Computed values

r²SCAN+rVV10 gives tetragonal (P42/nmc) HfO2 (clamped to the polar phase's (011) plane at 0% biaxial strain, in its own lowest orientation) an effective coordination number of hafnium of 6.4, a mean interatomic distance from Hf to its bonded neighbors of 2.134 angstrom, an effective coordination number of oxygen of 3.2 and a mean interatomic distance from O to its bonded neighbors of 2.134 angstrom.

r²SCAN+rVV10 predicts that the P42/nmc tetragonal modification of Hf₀.₅Zr₀.₅O₂ (epitaxially strained to the (001) plane of the polar phase at 0% biaxial strain, in its own lowest-energy orientation, single Hf₁₆Zr₁₆O₆₄ SQS) has an effective coordination number of hafnium of 6.4, a mean interatomic distance from Hf to its bonded neighbors of 2.134 angstrom, an effective coordination number of zirconium of 6.5, a mean interatomic distance from Zr to its bonded neighbors of 2.147 angstrom, an effective coordination number of oxygen of 3.2 and a mean interatomic distance from O to its bonded neighbors of 2.140 angstrom.